With HSE06 hybrid DFT, we obtain for Cl on Se's site beside Cl on Se's site in the same plane in free-standing monolayer 2H-WSe2 (remark: a lower bound, as the guest's own compounds aren't counted; not checked against measurements) a formation energy at q = 0 under tungsten-rich conditions with Cl2 gas as the chlorine source of 0.69 eV and a formation energy at q = 0 under selenium-rich conditions with Cl2 gas as the chlorine source of 2.64 eV.
With HSE06 hybrid DFT, we obtain for a vanadium-for-molybdenum substitution paired with an adjacent hydrogen adatom in free-standing 2H-phase monolayer MoSe2 (remark: the same atoms are lower as another defect; a hybrid suits the metal reservoir poorly; a lower bound, as the guest's own compounds aren't counted; not checked against measurements) a formation energy in the neutral charge state (Mo-rich, bcc V and H2 gas as the V and H reservoirs) of 0.67 eV and a formation energy in the neutral charge state (Se-rich, bcc V and H2 gas as the V and H reservoirs) of -1.64 eV.
With HSE06 hybrid DFT, we obtain for a free-standing 2H-MoS2 monolayer containing Cl_S next to V_S in the opposite S sublayer (remark: not checked against measurements) a ΔHf of the neutral defect from Cl2 gas and α-S of 3.57 eV.
With r2SCAN+rVV10, we obtain for substitutional Au on the Te site in freestanding 2H-MoTe2 monolayer (remark: a lower bound, as the guest's own compounds aren't counted; not checked against measurements) a formation energy at q = 0 under molybdenum-rich conditions with face-centered cubic gold as the Au source of 2.16 eV and a formation energy at q = 0 under tellurium-rich conditions with face-centered cubic gold as the Au source of 2.49 eV.
Calculations on substitutional defect Pb_Sn in an unsupported 1T-SnS2 sheet one monolayer thick with HSE06 hybrid DFT (remark: a lower bound, as the guest's own compounds aren't counted; not checked against measurements) yield a formation energy at q = 0 under tin-rich conditions with face-centered cubic lead as the Pb source of 1.47 eV and a formation energy at q = 0 under sulfur-rich conditions with face-centered cubic lead as the Pb source of 0.11 eV.
With rev-vdW-DF2, we obtain for substitutional defect Ta_Zr in an unsupported 1T-ZrS2 sheet one monolayer thick (remark: a lower bound, as the guest's own compounds aren't counted; not checked against measurements) a formation energy in charge state 0, Zr-rich conditions, with Ta in equilibrium with bcc Ta of 2.01 eV and a formation energy in charge state 0, S-rich conditions, with Ta in equilibrium with bcc Ta of -2.68 eV.
With rev-vdW-DF2, we obtain for substitutional Te on the S site in freestanding 2H-WS2 monolayer (remark: not checked against measurements) a neutral formation energy referenced to solid Te and α-S of 1.34 eV.
With rev-vdW-DF2, we obtain for the in-layer Ti interstitial in free-standing InSe monolayer (remark: the same atoms are lower as another defect; not checked against measurements) a neutral defect formation energy (hcp titanium reference) of 1.72 eV.
Calculations on I_N defect in a freestanding h-BN monolayer with r2SCAN+rVV10 (remark: not checked against measurements) yield a formation energy when neutral (from solid I and N2 gas) of 6.09 eV.
With HSE06 hybrid DFT, we obtain for substitutional defect Cl_S in an unsupported 1T-HfS2 sheet one monolayer thick (remark: depends on the cell's size; not checked against measurements) a ΔHf of the neutral defect from Cl2 gas and α-S of 0.18 eV.
With rev-vdW-DF2, we obtain for the in-layer N interstitial in free-standing MoSi2N4 monolayer (remark: the same atoms are lower as another defect; not checked against measurements) a formation energy of the neutral defect relative to gas-phase N2 of 5.57 eV.
With HSE06 hybrid DFT, we obtain for S_O defect in a free-standing SnO monolayer (remark: a lower bound, as the guest's own compounds aren't counted; not checked against measurements) a defect formation energy in the neutral charge state, Sn-rich limit, α-S reference of -0.09 eV and a defect formation energy in the neutral charge state, O-rich limit, α-S reference of 2.27 eV.
With r2SCAN+rVV10, we obtain for O on Se's site in free-standing monolayer GaSe (remark: a lower bound, as the guest's own compounds aren't counted; not checked against measurements) a formation energy at q = 0 under gallium-rich conditions with O2 gas as the oxygen source of -2.65 eV and a formation energy at q = 0 under selenium-rich conditions with O2 gas as the oxygen source of -1.39 eV.
Calculations on Br on Se's site in free-standing monolayer 1T-PtSe2 with r2SCAN+rVV10 (remark: a lower bound, as the guest's own compounds aren't counted; not checked against measurements) yield an E_form (neutral, Pt-rich, solid Br reservoir) of 0.25 eV and an E_form (neutral, Se-rich, solid Br reservoir) of 0.78 eV.
Calculations on C_S in free-standing puckered monolayer SnS with rev-vdW-DF2 (remark: not checked against measurements) yield a formation energy when neutral (from graphite and α-S) of 4.54 eV.
Calculations on monolayer phosphorene (free-standing) containing As_P with rev-vdW-DF2 (remark: not checked against measurements) yield a formation energy when neutral (from solid As and black P) of 0.14 eV and a formation energy when neutral (with P from the monolayer itself and the rest from the elements) of 0.25 eV.